Computed values

r2SCAN+rVV10 gives a MgBe2N2(0001)/Ge(111) junction, coincidence cell 2 a work of interfacial separation of 0.713 J/m², a shortest interatomic distance across the interface of 2.03 Å and an interface dipole potential of -1.17 eV.